First-principles data

Compound; Case; Theory; Shortest N(adsorbate)-Rh(surface) bond length [Å]
MeNH2 adsorbed on bare Rh(111); molecular adsorbate, areal density 1.01 nm⁻²; RPBE; 2.20